crystal	space group	system	theory	remark	result
AlNiIrTa	R3m	-	DFT-HSE06	-	E_f -0.7 eV atom⁻¹
Pt3Se6S2	P1	-	DFT-r2SCAN	-	average volume per atom 20 Å³/atom
Sn2Pb3Si3	Cmm2	-0.5% biaxial strain in the (001) plane	vdW-DF-cx	-	theoretical band-gap energy 0.0 eV
TlNaS	P3m1	-	DFT-PBEsol	without LO-TO splitting	highest phonon wavenumber at q = 0 (without LO–TO splitting) 214 cm-1
VAgBeO4	I-4	-	DFT-HSE06	-	theoretical Eg (direct) 3.675 eV
Al5In2As5Sb2	R3m	-	DFT-r2SCAN	-	E_f -0.4 eV atom⁻¹
WNbCSn	P-6m2	-	DFT-HSE06	-	theoretical band-gap energy 0.0 eV
Mo2S2SeTe	P3m1	-	DFT-PBEsol	-	theoretical band-gap energy 0.0 eV